DFT results

When monoclinic Ba3O10Ta3 (C2/m) (no spin) is calculated with DFT (r2SCAN), the volume is 14.9 A^3/atom.
When tetragonal Hg2LaPd5 (I4/mmm) is calculated with DFT (r2SCAN), the density ρ is 12.24 g/cc, the cohesive energy of the solid is 3.66 eV per atom and the electronic density of states at the Fermi level N(EF) is 0.42 per eV per atom.
When trigonal Al5CuO9 (P-3) is calculated with DFT (r2SCAN), the volume is 8.7 A^3/atom.
We ran DFT (r2SCAN) on tetragonal NdP2Ru2 (I4/mmm) and found that its compression modulus is 96 GPa.
We ran r²SCAN+rVV10 on monoclinic ordered In0.3Al0.7Sb(130) surface (Cm) and found that its surface energy σ is 0.63 J m⁻².
We ran DFT (r2SCAN) on the (01-12) surface of HgZnO2 (R-3m) and found that its surface energy σ is 0.38 J m⁻².
When orthorhombic B4CKN3 (Pmm2) is calculated with DFT (r2SCAN), the density ρ is 1.87 g/cc, the decomposition energy (negative if stable) is 1 meV/atom and the cohesive energy of the solid is 6.31 eV per atom.
When Ca4HfO4 (P4/nmm) is calculated with DFT (r2SCAN), the compression modulus is 114 GPa.
We ran r²SCAN+rVV10 on tetragonal Be2FN (P-4m2) and found that its magnetic moment per atom is 0.00 Bohr magnetons per atom.
When cubic FeSbZr (F-43m) is calculated with DFT (r2SCAN), the density ρ is 7.60 g/cc, the decomposition energy (negative if stable) is 117 meV/atom, the cohesive energy of the solid is 4.73 eV per atom and the electronic density of states at the Fermi level N(EF) is 0.38 per eV per atom.
When orthorhombic CoSiZr (Pnma) is calculated with DFT-PBEsol, the calculated band gap Eg is 0.00 eV.
When cubic Mg15RuS16 (Im-3m) is calculated with r²SCAN+rVV10, the volume is 17.2 A^3/atom.